Formula & System & Method & Remark & Result \\
\hline
a-HfO$_{2}$ with a surface OH coverage of 6.7 per nm² & reaction C6H4N3* + H2O → benzotriazole + OH* at a full inhibitor layer of benzotriazole (bound by benzotriazole + OH* → C6H4N3* + H2O; 4.2 per nm²), at a gas pressure of 10 Pa, in a 1.19 nm² simulation cell & transition-state theory on optB88-vdW//r²SCAN+rVV10 & r2SCAN+rVV10 missed its lab check on layers' densities and losses; one patch of a glass that a learned potential made; the loss may only thin the layer & log10 of the net rate per site in s⁻¹, ignoring competing reactions (150 °C) 2.3; log10 of the net rate per site in s⁻¹, ignoring competing reactions (250 °C) 3.1; log10 of the net rate per site in s⁻¹, ignoring competing reactions (350 °C) 3.5; log10 of the net rate per site in s⁻¹, ignoring competing reactions (450 °C) 3.8 \\
α-cristobalite SiO2(101) with 4.9 single silanols per nm² & reaction Ru(PhEt)(Et-chd) → Ru(PhEt)* + Et-chd (with further changes of bonds; Ru(PhEt)(Et-chd) = (1-ethyl-1,4-cyclohexadiene)(ethylbenzene)ruthenium), 1.63 nm² cell, gas at 10 Pa & transition-state theory on HSE06-D3(BJ)//r²SCAN+rVV10 & r2SCAN+rVV10 missed its lab check on sticking probabilities; a lower path may exist; other bonds change too; the saddle covers only part of the step; the saddle may be that of another motion; with estimated vibrations & log10 of the net rate per site in s⁻¹, ignoring competing reactions (150 °C) -14.4; log10 of the net rate per site in s⁻¹, ignoring competing reactions (250 °C) -12.1; log10 of the net rate per site in s⁻¹, ignoring competing reactions (350 °C) -10.4; log10 of the net rate per site in s⁻¹, ignoring competing reactions (450 °C) -9.3 \\
bare Cu(111) & reaction Ru(EtCp)2 → C14H17Ru* + H* (by C-H scission; Ru(EtCp)2 = bis(ethylcyclopentadienyl)ruthenium) at a full inhibitor layer of 1-hexene (bound by BuCHCH2 → C6H11* + ½ H2; 2.7 per nm²), 1.48 nm² cell, gas at 10 Pa & transition-state theory on r²SCAN+rVV10 & not checked against measurements; an unconfirmed saddle; assumes that the H is carried off; with estimated vibrations & log10 of the net rate per site in s⁻¹, ignoring competing reactions (150 °C) -7.3; log10 of the net rate per site in s⁻¹, ignoring competing reactions (250 °C) -6.0; log10 of the net rate per site in s⁻¹, ignoring competing reactions (350 °C) -5.1 \\
pristine Ru(0001) & reaction Hf(NMe2)4 → Hf(NMe2)3* + NMe2* (Hf(NMe2)4 = tetrakis(dimethylamido)hafnium) at a full inhibitor layer of pentanenitrile (bound by BuCN → C5H8N* + ½ H2; 2.5 per nm²), at a gas pressure of 10 Pa, in a 1.57 nm² simulation cell & transition-state theory on r²SCAN+rVV10 & not checked against measurements; an unconfirmed saddle; the inhibitors move aside, over an unknown barrier; the product can fall back, so it assumes a further step that takes 1 s; with estimated vibrations & log10 of the net rate per site in s⁻¹, ignoring competing reactions (150 °C) -20.8; log10 of the net rate per site in s⁻¹, ignoring competing reactions (250 °C) -20.7; log10 of the net rate per site in s⁻¹, ignoring competing reactions (350 °C) -20.6 \\